Experimentally, SrFeO3 (Pm-3m) has a = 3.869 Å (perovskite type) and a density of 5.488 g/cm³ (perovskite, from unit-cell volume). When cubic perovskite strontium ferrate(IV) is calculated with r2SCAN, the cell parameter a is 3.827 Å, the mass density is 5.674 g/cm³ and the mean nearest-neighbour (NN) spacing is 2.072 Å. Experiment gives Ni2B (I4/mcm) a = 4.991, c = 4.247 Å (C16) and a density of 7.9 g/cm³ (298 K). We ran r2SCAN on dinickel boride (I4/mcm, tetragonal) and found that its cell parameter a is 4.927 Å, its cell length c is 4.214 Å, its mass density is 8.323 g/cm³, its mean nearest-neighbour (NN) spacing is 2.111 Å, its shortest Ni nearest-neighbour distance is 2.113 Å and its maximum first-shell bond length around nickel is 2.685 Å. We ran HSE06 on Ag2InAlSe4 (I-4, tetragonal) and found that its cell parameter a is 6.090 Å, its cell length c is 11.43 Å, its mass density is 5.274 g/cm³ and its mean nearest-neighbour (NN) spacing is 2.496 Å. When TiNbRu3Ga (Amm2, orthorhombic) (uniaxial strain ε = -1.5% along [001]) is calculated with r2SCAN, the cell parameter a is 3.129 Å, the b-axis length is 4.338 Å, the cell length c is 12.80 Å, the mass density is 9.820 g/cm³, the mean nearest-neighbour (NN) spacing is 2.621 Å and the shortest Nb nearest-neighbour distance is 2.618 Å.